With r2SCAN+rVV10, we obtain for C6H16BrN in #4 an average atomic basin volume of carbon from Bader analysis of 8.9 Å3, an average atomic basin volume of hydrogen from Bader analysis of 6.3 Å3, an average atomic basin volume of nitrogen from Bader analysis of 10.2 Å3 and an average atomic basin volume of bromine from Bader analysis of 42.4 Å3. Calculations on BaGa2HfCl8 in #10 with r2SCAN+rVV10 yield an average atomic basin volume of barium from Bader analysis of 27.8 Å3, an average atomic basin volume of gallium from Bader analysis of 24.3 Å3, an average atomic basin volume of hafnium from Bader analysis of 11.5 Å3 and an average atomic basin volume of chlorine from Bader analysis of 31.5 Å3. Calculations on Cu3TiO4 in #58 with r2SCAN+U yield an average atomic basin volume of copper from Bader analysis of 13.5 Å3, an average atomic basin volume of titanium from Bader analysis of 6.8 Å3 and an average atomic basin volume of oxygen from Bader analysis of 11.6 Å3. Calculations on Y2PtSi3 in #44 with r²SCAN yield an average atomic basin volume of yttrium from Bader analysis of 15.3 Å3, an average atomic basin volume of platinum from Bader analysis of 27.6 Å3 and an average atomic basin volume of silicon from Bader analysis of 19.5 Å3. With r2SCAN+U, we obtain for Gd2W2O7 in #88 an average atomic basin volume of gadolinium from Bader analysis of 14.2 Å3, an average atomic basin volume of tungsten from Bader analysis of 11.6 Å3 and an average atomic basin volume of oxygen from Bader analysis of 12.7 Å3. With r2SCAN+U, we obtain for RbPuSn2Br8 in #2 an average atomic basin volume of rubidium from Bader analysis of 29.2 Å3, an average atomic basin volume of plutonium from Bader analysis of 21.9 Å3, an average atomic basin volume of tin from Bader analysis of 27.1 Å3 and an average atomic basin volume of bromine from Bader analysis of 41.6 Å3. With r²SCAN, we obtain for Remeika phase Sm3Co4Sn13 an average atomic basin volume of samarium from Bader analysis of 19.4 Å3, an average atomic basin volume of cobalt from Bader analysis of 15.2 Å3 and an average atomic basin volume of tin from Bader analysis of 24.2 Å3. Calculations on Cs2NaAcCl6 in P21/c with r2SCAN+rVV10 yield an average atomic basin volume of cesium from Bader analysis of 40.2 Å3, an average atomic basin volume of sodium from Bader analysis of 8.9 Å3, an average atomic basin volume of actinium from Bader analysis of 23.9 Å3 and an average atomic basin volume of chlorine from Bader analysis of 37.0 Å3. With r2SCAN+rVV10, we obtain for Rb2Pu2TiS6 in #12 an average atomic basin volume of rubidium from Bader analysis of 28.2 Å3, an average atomic basin volume of plutonium from Bader analysis of 20.2 Å3, an average atomic basin volume of titanium from Bader analysis of 9.4 Å3 and an average atomic basin volume of sulfur from Bader analysis of 31.3 Å3. With r²SCAN, we obtain for YMg2Pd3 in #123 an average atomic basin volume of yttrium from Bader analysis of 14.8 Å3, an average atomic basin volume of magnesium from Bader analysis of 5.8 Å3 and an average atomic basin volume of palladium from Bader analysis of 26.6 Å3. Calculations on ZrTa3Nb4 in #123 with r²SCAN yield an average atomic basin volume of zirconium from Bader analysis of 15.6 Å3, an average atomic basin volume of tantalum from Bader analysis of 19.8 Å3 and an average atomic basin volume of niobium from Bader analysis of 18.4 Å3. Calculations on Pa2N3H in #12 with r²SCAN yield an average atomic basin volume of protactinium from Bader analysis of 16.4 Å3, an average atomic basin volume of nitrogen from Bader analysis of 13.0 Å3 and an average atomic basin volume of hydrogen from Bader analysis of 7.4 Å3. Calculations on SrPd2Si2 in Fddd with r²SCAN yield an average atomic basin volume of strontium from Bader analysis of 18.6 Å3, an average atomic basin volume of palladium from Bader analysis of 21.5 Å3 and an average atomic basin volume of silicon from Bader analysis of 18.7 Å3. Calculations on YZnInTe3 in #11 with r2SCAN+rVV10 yield an average atomic basin volume of yttrium from Bader analysis of 16.4 Å3, an average atomic basin volume of zinc from Bader analysis of 15.8 Å3, an average atomic basin volume of indium from Bader analysis of 29.7 Å3 and an average atomic basin volume of tellurium from Bader analysis of 42.7 Å3. Calculations on LuSF in #166 with r²SCAN yield an average atomic basin volume of lutetium from Bader analysis of 12.9 Å3, an average atomic basin volume of sulfur from Bader analysis of 29.4 Å3 and an average atomic basin volume of fluorine from Bader analysis of 12.5 Å3. Calculations on K2HfCl2F4 in C2/m with r²SCAN yield an average atomic basin volume of potassium from Bader analysis of 20.5 Å3, an average atomic basin volume of hafnium from Bader analysis of 10.3 Å3, an average atomic basin volume of chlorine from Bader analysis of 32.8 Å3 and an average atomic basin volume of fluorine from Bader analysis of 16.8 Å3. With r²SCAN, we obtain for Sc4CSe2S in #10 an average atomic basin volume of scandium from Bader analysis of 10.6 Å3, an average atomic basin volume of carbon from Bader analysis of 19.6 Å3, an average atomic basin volume of selenium from Bader analysis of 27.9 Å3 and an average atomic basin volume of sulfur from Bader analysis of 24.1 Å3. With r2SCAN+rVV10, we obtain for Cs4SnO4 in #14 an average atomic basin volume of cesium from Bader analysis of 34.5 Å3, an average atomic basin volume of tin from Bader analysis of 14.1 Å3 and an average atomic basin volume of oxygen from Bader analysis of 18.7 Å3. With r²SCAN, we obtain for RuSeS in #31 an average atomic basin volume of ruthenium from Bader analysis of 14.6 Å3, an average atomic basin volume of selenium from Bader analysis of 18.7 Å3 and an average atomic basin volume of sulfur from Bader analysis of 17.3 Å3. Calculations on La3Sc2Ga4 in #12 with r²SCAN yield an average atomic basin volume of lanthanum from Bader analysis of 26.4 Å3, an average atomic basin volume of scandium from Bader analysis of 14.3 Å3 and an average atomic basin volume of gallium from Bader analysis of 31.7 Å3. Calculations on Y2FeIn8 in #123 with r²SCAN yield an average atomic basin volume of yttrium from Bader analysis of 17.1 Å3, an average atomic basin volume of iron from Bader analysis of 15.4 Å3 and an average atomic basin volume of indium from Bader analysis of 26.0 Å3. With r²SCAN, we obtain for U4Ru7As6 in #229 an average atomic basin volume of uranium from Bader analysis of 18.3 Å3, an average atomic basin volume of ruthenium from Bader analysis of 16.3 Å3 and an average atomic basin volume of arsenic from Bader analysis of 17.3 Å3. With r²SCAN, we obtain for Co3Si7 in #229 an average atomic basin volume of cobalt from Bader analysis of 12.8 Å3 and an average atomic basin volume of silicon from Bader analysis of 12.2 Å3. With r²SCAN, we obtain for MnGa2S4 (manganese gallium sulfide) in #15 an average atomic basin volume of manganese from Bader analysis of 11.7 Å3, an average atomic basin volume of gallium from Bader analysis of 12.6 Å3 and an average atomic basin volume of sulfur from Bader analysis of 27.5 Å3. Calculations on Ga2S3 in P6122 with r²SCAN yield an average atomic basin volume of gallium from Bader analysis of 12.5 Å3 and an average atomic basin volume of sulfur from Bader analysis of 28.3 Å3. Calculations on Li3Nd2PmSe6 in #12 with r²SCAN yield an average atomic basin volume of lithium from Bader analysis of 4.2 Å3, an average atomic basin volume of neodymium from Bader analysis of 19.6 Å3, an average atomic basin volume of promethium from Bader analysis of 19.0 Å3 and an average atomic basin volume of selenium from Bader analysis of 37.9 Å3. Calculations on SrSeO4 (strontium selenate) in #88 with r²SCAN yield an average atomic basin volume of strontium from Bader analysis of 16.6 Å3, an average atomic basin volume of selenium from Bader analysis of 7.5 Å3 and an average atomic basin volume of oxygen from Bader analysis of 14.8 Å3. With r²SCAN, we obtain for Fe2RhCu in Cmmm an average atomic basin volume of iron from Bader analysis of 11.1 Å3, an average atomic basin volume of rhodium from Bader analysis of 16.4 Å3 and an average atomic basin volume of copper from Bader analysis of 12.3 Å3. With r2SCAN+rVV10, we obtain for C10H8N6 in P21/c an average atomic basin volume of carbon from Bader analysis of 9.2 Å3, an average atomic basin volume of hydrogen from Bader analysis of 5.5 Å3 and an average atomic basin volume of nitrogen from Bader analysis of 15.5 Å3. With r2SCAN+rVV10, we obtain for La6SiAs2Te3 in C2/m an average atomic basin volume of lanthanum from Bader analysis of 24.0 Å3, an average atomic basin volume of silicon from Bader analysis of 36.9 Å3, an average atomic basin volume of arsenic from Bader analysis of 36.2 Å3 and an average atomic basin volume of tellurium from Bader analysis of 42.7 Å3. With r²SCAN, we obtain for NaSmP2S6 in P21/c an average atomic basin volume of sodium from Bader analysis of 10.1 Å3, an average atomic basin volume of samarium from Bader analysis of 17.9 Å3, an average atomic basin volume of phosphorus from Bader analysis of 10.5 Å3 and an average atomic basin volume of sulfur from Bader analysis of 29.0 Å3. With r²SCAN, we obtain for MoCo2Ge3 in Pmc21 an average atomic basin volume of molybdenum from Bader analysis of 15.1 Å3, an average atomic basin volume of cobalt from Bader analysis of 12.1 Å3 and an average atomic basin volume of germanium from Bader analysis of 15.3 Å3.